Task: estimate the DFT (r2SCAN) result for PaRuPt2 [P4/mmm].
Answer: zz component of the Pt electric-field-gradient tensor in its principal axis system -13.7 ×10²¹ V/m² and η of the EFG at Pt 0.25

Q: What does DFT (r2SCAN) give for Ba2ZrVS6 [#225]?
A: The ⟨q_Bader⟩(Ba) is 1.55 e, the ⟨q_Bader⟩(Zr) is 2.16 e, the ⟨q_Bader⟩(V) is 1.68 e and the ⟨q_Bader⟩(S) is -1.16 e.

Q: What does hybrid DFT (HSE06) give for S on Br's site in K2SeBr6 [P4/mnc] (site 4e at 0 0 0.24)?
A: The (-/+) charge transition level above the VBM is 0.94 eV and the (-/+) charge transition level below the CBM is 1.54 eV.

Task: estimate the DFT (r2SCAN) result for Mo2RhPt [#25].
Answer: zz component of the Pt electric-field-gradient tensor in its principal axis system 11.2 ×10²¹ V/m² and η of the EFG at Pt 0.12

Q: What does r²SCAN + SOC give for GdOAt [#129]?
A: The Gd orbital moment for magnetization along the c axis is 0.022 μB, the At orbital moment for magnetization along the c axis is 0.006 μB, the Gd orbital moment for magnetization along [110] is 0.020 μB and the At orbital moment for magnetization along [110] is 0.005 μB.

Task: estimate the r²SCAN+rVV10 result for 197Au Mössbauer spectroscopy of Au2PuBr6 [#15].
Answer: quadrupole splitting (QS) at the Au site -3.24 mm/s, zz component of the Au electric-field-gradient tensor in its principal axis system -29.9 ×10²¹ V/m² and η of the EFG at Au 0.38

Task: estimate the DFT (r2SCAN) result for Ni2Rh9Ir [#123].
Answer: zz component of the Ir electric-field-gradient tensor in its principal axis system -1.07 ×10²¹ V/m² and η of the EFG at Ir 0.00

Q: What does DFT (r2SCAN) give for the neutral indium vacancy (V_In) in LaPd2In [#194] (under indium-rich conditions) (remark: ends as Pd on In's site beside a vacancy of Pd)?
A: The formation enthalpy is 1.98 eV.

Q: What does DFT (r2SCAN) give for Ca4MgIn3 [#166]?
A: The lowest plasmon energy ħω_pl is 10.38 eV and the bandwidth of hyperbolic dispersion is 0.00 eV.

Task: estimate the r²SCAN + SOC result for MnFeAlB2 [#38].
Answer: magnetocrystalline anisotropy K 0.017 MJ/m³

Q: What does r²SCAN + SOC give for PdGeS3 [#12] (remark: The undoped crystal's own electrons and holes change the coefficient by 10 μV/K or more up to 10¹⁸ per cm³ at 900 K, and the second set's often at heavier doping and lower temperature too. Those values hang on the gap, and on giving electrons and holes the same relaxation time. r2SCAN usually makes a gap too narrow. HSE06 gives these bands a gap of 2.22 eV)?
A: The undoped Seebeck coefficient at 600 K in the density-of-states scattering model is -804 μV/K.

Q: What does DFT (r2SCAN) give for Rb4CmF10 [#2]?
A: The electron effective mass m* is 34.00 m₀.

Task: estimate the DFT (r2SCAN) result for 197Au Mössbauer spectroscopy of La2PdPtAu [#11].
Answer: quadrupole splitting (QS) at the Au site -2.46 mm/s, zz component of the Au electric-field-gradient tensor in its principal axis system -22.5 ×10²¹ V/m² and η of the EFG at Au 0.44

Task: estimate the DFT (r2SCAN) result for BaGaGeH [#156] (calculated at 600 K).
Answer: percent 4-phonon contribution to τ⁻¹ of heat-carrying phonons 18

Task: estimate the r²SCAN + SOC result for V6Cr5Si [#71].
Answer: magnetocrystalline anisotropy K 0.0014 MJ/m³ and magnetic anisotropy ΔE 0.0001 meV per magnetic atom

Q: What does r²SCAN + SOC give for Sc2O2Se [#194]?
A: The Seebeck coefficient at zero doping and T = 600 K is 119 μV/K.

Task: estimate the GW (G0W0 from r²SCAN) result for CuAlTeS [#9].
Answer: theoretical E_g^dir 2.66 eV, theoretical E_g (with SOC) 2.63 eV and theoretical SOC-corrected minimum direct gap 2.63 eV

Task: estimate the r²SCAN + SOC result for C24H24MnN6O4 [#2].
Answer: magnetocrystalline anisotropy K 0.0070 MJ/m³ and magnetic anisotropy ΔE 0.023 meV per magnetic atom

Q: What does hybrid DFT (HSE06) give for interstitial cobalt (Co_i) in InAs (remark: further charges may be stable)?
A: The (+/2+) charge transition level above the VBM is 0.11 eV and the (+/2+) charge transition level below the CBM is 0.31 eV.

Q: What does r²SCAN + SOC give for YFeCuGe2 [I-4m2]?
A: The magnetocrystalline anisotropy K is 0.099 MJ/m³ and the magnetic anisotropy ΔE is 0.052 meV per magnetic atom.

Q: What does HSE06 + SOC give for holes in BiSb3Te3S3 [Cm]?
A: The maximum PF/τ at 300 K is 10 ×10¹⁰ W/(m K² s), the maximum PF/τ at 600 K is 24 ×10¹⁰ W/(m K² s) and the maximum PF/τ at 900 K is 36 ×10¹⁰ W/(m K² s).

Q: What does r²SCAN + SOC give for YTiAu4 [#123]?
A: The Ti orbital moment for magnetization along the c axis is 0.092 μB.

Task: estimate the DFT (r2SCAN) result for Sc4AuSnN2 [#187].
Answer: zz component of the Au electric-field-gradient tensor in its principal axis system -33.3 ×10²¹ V/m², η of the EFG at Au 0.00, modulus of the gold nuclear quadrupole coupling e²Qq/h 441 MHz and highest NQR transition frequency for Au 221 MHz

Task: estimate the DFT (r2SCAN) result for Hf2IrPd [#63].
Answer: zz component of the Ir electric-field-gradient tensor in its principal axis system -21.3 ×10²¹ V/m², η of the EFG at Ir 0.18, modulus of the iridium nuclear quadrupole coupling e²Qq/h 420 MHz and highest NQR transition frequency for Ir 211 MHz